Simulation summary

We ran PBEsol on r²SCAN geometries on Na impurity in NbAl3 (niobium trialuminide) (I4/mmm, no. 139) (element-rich limits at μi = μi(pure element) or where a vacancy formation energy reaches zero, other compounds neglected) (remark: the same calculation in r2SCAN missed its lab check; this route is in doubt) and found that its activation energy for Al-vacancy-mediated diffusion at equilibrium under Nb-rich conditions, referenced to the most stable site is 3.03 eV and its equilibrium activation energy for diffusion by the Al vacancy mechanism, relative to its most stable site (Al-rich limit) is 4.76 eV.
When gaseous S3 (name: trisulfur) is calculated with binary-encounter-Bethe (BEB) theory on G0W0 levels//ωB97X-D3(BJ) (remark: not checked against measurements), the total ionization cross section at an incident electron energy of 70 eV is 11.3 Å², the total ionization cross section at an incident electron energy of 100 eV is 10.5 Å², the total ionization cross section at an incident electron energy of 200 eV is 7.76 Å², the total ionization cross section at an incident electron energy of 500 eV is 4.31 Å² and the total ionization cross section at an incident electron energy of 1000 eV is 2.55 Å².
We ran HISS on the H_i-V_O complex in ordered Hf0.5Zr0.5O2 (Pc, no. 7) (O site, CN = 1 Hf + 2 Zr, ⟨d⟩ = 2.11 Å, M = 0 μB (q = -1) and 1 μB (q = -2), metastable geometry for q = -1) (remark: such values missed their lab check) and found that its energy released on relaxing charge state -1 from the equilibrium geometry of charge state -2 to its own is 1.05 eV, its Huang–Rhys factor for lattice relaxation after the charge-state change -2 → -1, evaluated in charge state -1 is 34, its accepting-mode phonon energy ħΩ for charge state -1, along the -1/-2 configuration coordinate is 25 meV, its energy released on relaxing charge state -2 from the equilibrium geometry of charge state -1 to its own is 0.90 eV, its Huang–Rhys factor for lattice relaxation after the charge-state change -1 → -2, evaluated in charge state -2 is 27 and its accepting-mode phonon energy ħΩ for charge state -2, along the -1/-2 configuration coordinate is 26 meV.
When B at a vacancy trap on the Mo sublattice of Mo3Al (Pm-3n, no. 223) is calculated with PBEsol on rescaled r²SCAN geometries (remark: not checked against measurements), the log10 of the vacancy concentration per host atom required to trap 50% of the B at 100 °C is -46.7, the log10 of the vacancy concentration per host atom required to trap 50% of the B at 400 °C is -26.4 and the log10 of the vacancy concentration per host atom required to trap 50% of the B at 800 °C is -17.0.
When substitutional B on a Si site at the C54 TiSi2(001)/bcc Ta(110) coincidence interface (interface of 6:15 surface cells with one solute atom in each 1.18 nm², lattices rotated 10.7° relative to each other, Ta strain components 1.6% and 0.2%, shortest cell edge a and longest c) is calculated with r2SCAN (remark: not checked against measurements; an idealized interface, with no sites tried inside the Ta; may depend strongly on the coverage), the ΔE_seg for the lowest-energy segregation site, bulk TiSi2 substitutional reference (negative = attractive) is -1.73 eV.
When the surface reaction BH2OC(CH3)(CHC(CH3)(O))_ads → acac_ads + BH2_ads on Mo(111) (acac: acetylacetonate) is calculated with harmonic transition-state theory on rev-vdW-DF2 (remark: this method missed its lab check on barriers; a lower, chelated state may have been missed), the decadic logarithm of the forward rate coefficient in s⁻¹ at 200 °C is 9.8, the decadic logarithm of the forward rate coefficient in s⁻¹ at 300 °C is 10.3 and the decadic logarithm of the forward rate coefficient in s⁻¹ at 400 °C is 10.7.
When an O atom (bonded to 2 In, 1 Ga and 1 Zn; 3.65 Å from the defect) at interstitial H (charge -1; as H on metal; nearest metals Ga at 1.6 Å, In at 2.2 Å, Zn at 2.6 Å, Zn at 2.7 Å and Ga at 3.6 Å) in In-Ga-Zn oxide (amorphous, 1:1:2 metal atomic ratio) is calculated with r2SCAN (remark: not checked against measurements; a learned potential made the glass; usually not the lowest form at this charge; includes a lasting rearrangement of the glass; without the cell's charged background, about 0.2 eV higher per unit of positive charge; with the core hole its sign may differ), the initial-state O 1s core-level binding energy shift relative to the O average in the defect-free film is 0.15 eV and the initial-state ΔBE(O 1s) vs. the same atom without the defect is 0.16 eV.
We ran r2SCAN on interstitial F at the metastable form of the coincidence interface of C54 TiSi2(001) with N-terminated TiN(111) (one solute in every 1.38 nm², 7:19 surface cells coincident, 4.2° twist, TiN lattice strained by -3.1% and -3.6%, axes ordered from a (shortest) to c (longest)) (remark: this method missed its lab check; an idealized interface, with no sites tried inside the TiN; the clean interface may be only metastable; the fracture surfaces are metastable; the host has moments that may be an artifact; the conductor would break within itself first) and found that its Rice-Wang change in work of separation per solute atom, solute on the TiSi2 fracture surface (negative if embrittling) is -2.82 eV and its shift in the work of separation per unit interface area due to segregation, for cleavage leaving the solute on TiSi2 is -0.33 J/m².
When a C atom (in C2H3O2; bonded to 2 O and C) of reacted acetic acid (split into C2H3O2 (on Y) and H (on O)) on hydroxylated (111)-oriented slab of bixbyite Y2O3 with 3.1 bridged OH groups per nm² (surface coverage 0.52 nm⁻²) is calculated with r²SCAN on r²SCAN+rVV10 geometries (remark: other products may be lower), the Bader atomic charge q(C) in the electronic ground state is 1.67 e.
We ran r2SCAN on an In atom (with a share of the trapped electrons; neighbours O at 2.17, 2.21, 2.26, 2.32 and 2.36 Å; nearest metal In at 2.87 Å; 2.81 Å from the defect) at interstitial H (charge -1; as a hydroxyl; nearest metals Ga at 2.4 Å, In at 2.5 Å, In at 2.7 Å, In at 2.7 Å and In at 2.8 Å) in a-In-Ga-O (cation ratio In:Ga = 2:1) (remark: a learned potential made the glass; metals trap two of the electrons, and in HSE06 such forms are almost never as stable as charge +1) and found that its increase in s-electron count within the atomic sphere relative to the same atom without the defect is 0.09.
When the H_i-F_O complex in rock-salt magnesia (charge +1, spin 1/2, about C3v symmetry, nucleus: O with 1 H at 1.92 Å and 6 Mg at 2.08 to 2.16 Å, 1.92 Å from the atom with the most spin, mean of 3 alike) is calculated with HSE06 (remark: this charge is never the stable one), the oxygen-17 hyperfine interaction tensor eigenvalue closest to zero is -56.0 MHz, the principal component of A(¹⁷O) with the second-largest magnitude is -56.0 MHz, the ¹⁷O principal hyperfine coupling constant (largest in magnitude) is -122 MHz and the core spin-polarisation contribution to A_iso(¹⁷O) is 17.7 MHz.
When an O atom (bonded to 3 In and 1 Ga; 2.77 Å from the defect) at an O vacancy with one H 3.6 Å away (charge -1; as H on metal; the missing O was bonded to 2 In and 1 Ga; the metals nearest to the vacant site are Zn at 1.5 Å, In at 1.9 Å, Zn at 2.1 Å, Zn at 2.6 Å and Ga at 3.0 Å) in amorphous InGaZnO4 (cooled at 270 K/ps) is calculated with r2SCAN (remark: such values missed their lab check; a learned potential made the glass; metals trap two of the electrons, and in HSE06 such forms are almost never as stable as charge +1; includes a lasting rearrangement of the glass), the ¹⁷O quadrupole coupling constant (C_Q) is -1.64 MHz and the ηQ is 0.76.
We ran r2SCAN on substitutional Cu on a Si site at the tetragonal MoSi2(110)/β-Si3N4(0001) coincidence interface (energetically preferred site, 0.53 nm² of interface per solute atom, 3:1 surface cells matched at 29.9°, mismatch strain of 3.1% and 2.8% taken up by Si3N4) (remark: an idealized interface, with no sites tried inside the Si3N4) and found that its distance between the copper solute and its closest silicon neighbor is 2.41 Å, its distance between the copper solute and its closest molybdenum neighbor is 2.60 Å, its distance between the copper solute and its closest nitrogen neighbor is 3.19 Å, its atoms-in-molecules (AIM) charge of the Cu solute atom is -0.13 e and its volume of the Voronoi polyhedron around the Cu solute is 15.5 Å³.
We ran r²SCAN+rVV10 on Sn_6 on clean TaC(100) (unreacted with the surface) (remark: this method missed its lab check; a larger cell may hold a lower, longer shape) and found that its E(heaped or upright) − E(flat-lying) is 0.59 eV.
When a Pt atom (bonded to 1 H at 1.58 Å and 9 Pt at 2.68 to 3.08 Å; bonded to the added H; in the electrode's outer plane) at H on O's site (1.7 Å into the monoclinic HfO2(010) from the electrode's outer plane) in a stack of monoclinic HfO2(010) between Pt(111) electrodes is calculated with PBEsol ΔSCF on r²SCAN geometries (remark: atoms' shifts narrowly missed their lab check; one small model of the interface), the defect-induced shift in the Pt 4f binding energy of the same atom is 0.36 eV, the initial-state contribution to the Pt 4f core-level shift relative to the same atom without the defect is 0.10 eV and the contribution of final-state screening to the platinum 4f XPS shift compared with the same atom without the defect is 0.26 eV.
We ran r2SCAN on a periodically ordered alloy containing 1 Te_Si per 16 Si lattice sites in Si (silicon) (Fd-3m, no. 227) (cell formula Si15Te, SG R3m, charge 0, shear plane (111), shear direction [11-2], other σij = 0) (remark: the structure may change to another form before the highest stress; the cell distorts with no load, and only one orientation of that was followed; a metastable form, as the cell has a lower one with no load) and found that its Si–Si distance for the most elongated Si–Si neighbor pair under 31.5% shear strain is 2.448 Å, its Si–Si distance for the most elongated Si–Si neighbor pair under 35% shear strain is 2.457 Å, its Si–Si distance for the most elongated Si–Si neighbor pair under 38.5% shear strain is 2.467 Å, its Si–Si distance for the most elongated Si–Si neighbor pair under 42% shear strain is 2.477 Å and its Si–Si distance for the most elongated Si–Si neighbor pair under 45.5% shear strain is 2.489 Å.
We ran LAK on r²SCAN geometries on a Ga atom (bonded to 4 O; 3.76 Å from the defect) at interstitial H (charge +1; as a hydroxyl; nearest metals Ga at 2.5 Å, Ga at 2.5 Å, Ga at 2.8 Å, Zn at 3.1 Å and Zn at 3.3 Å) in amorphous Ga-Zn oxide (Ga:Zn = 5:1) (remark: such values missed their lab check; a learned potential made the glass) and found that its ⁷¹Ga quadrupolar coupling constant C_Q is 9.7 MHz.
When Si on Al's site in RhAl (Pm-3m) (rich limits set by the pure elements or spontaneous vacancies, ignoring other compounds) is calculated with PBEsol on r²SCAN geometries (remark: not checked against measurements), the heat of solution of bulk silicon at the Rh-rich limit is -1.38 eV and the heat of solution of bulk silicon at the Al-rich limit is 0.56 eV.
We ran DD-r²SCAN on B_Si in HfSiO4 (hafnium orthosilicate) (I41/amd, no. 141) (N↑ − N↓ equivalent to 2 μB at q = +1 and 1 μB at q = 0) (remark: the same atoms are lower as another defect) and found that its configuration coordinate displacement ΔQ for the +1/0 transition is 3.42 amu^½ Å and its max. atomic displacement, +1/0 is 0.39 Å.
We ran r2SCAN on an O atom (bonded to 1 Ga and 2 Zn; 2.84 Å from the defect) at an O vacancy holding one H (charge +1; as H on metal; the missing O was bonded to 1 Ga and 3 Zn; nearest metals Zn at 2.0 Å, Zn at 2.0 Å, Ga at 2.1 Å, Zn at 2.1 Å and Ga at 3.2 Å) in a-Ga-Zn-O (cation ratio Ga:Zn = 1:1) (remark: not checked against measurements; a learned potential made the glass; without the cell's charged background, about 0.2 eV higher per unit of positive charge; with the core hole its sign may differ) and found that its initial-state O 1s core-level binding energy shift relative to the O average in the defect-free film is -0.10 eV and its initial-state ΔBE(O 1s) vs. the same atom without the defect is 0.11 eV.
When Ba on Hf's site next to C on O's site in monoclinic HfO2 (P21/c) (charge +1, spin 1/2, on the O site with 3 Hf at a mean 2.08 Å, about C1 symmetry, nucleus: O with 4 Hf at 2.09 to 2.25 Å, 2.62 Å from the atom with the most spin) is calculated with HSE06 (remark: this charge is never the stable one), the oxygen-17 hyperfine interaction tensor eigenvalue closest to zero is -9.39 MHz, the principal component of A(¹⁷O) with the second-largest magnitude is -9.41 MHz, the ¹⁷O principal hyperfine coupling constant (largest in magnitude) is -18.6 MHz and the core spin-polarisation contribution to A_iso(¹⁷O) is 2.08 MHz.
We ran a mean-field microkinetic model on rev-vdW-DF2 (worse than guessing on published processes) on thermally driven ALD of Ru on Ru(0001) with ruthenium 2,4-pentanedionate, Ru(C5H7O2)3, followed by HCOOH (doses: 10 Pa for 2 s then 100 Pa for 10 s, with 5 s purges, acac: acetylacetonate) (remark: this model missed its lab check; the model has no sink for the precursor's carbon, so any that stays limits growth; self-limited growth, with solid C favoured) and found that its net per-cycle Ru growth at 300 °C is 0.60 atoms/nm².
We ran HSE06 on Hg_Si in β-silicon nitride (charge +1, spin 3/2, about C1 symmetry, nucleus: Si with 4 N at 1.71 to 1.74 Å, 1.74 Å from the atom with the most spin, the higher in isotropic coupling's size of 2 such) (remark: the ground state is unsure; the isotropic part lacks core polarization) and found that its Fermi-contact hyperfine coupling a for silicon-29 is 9.77 MHz and its ²⁹Si dipolar hyperfine coupling T (A∥ = a_iso + 2T) is -0.13 MHz.
When the V_Ga-Ca_Ga complex in wurtzite gallium(III) nitride (P63mc, no. 186) (N↑ − N↓ equivalent to 0 μB at q = 0 and 1 μB at q = -1) is calculated with r2SCAN, the configuration coordinate displacement ΔQ for the 0/-1 transition is 2.13 amu^½ Å and the max. atomic displacement, 0/-1 is 0.12 Å.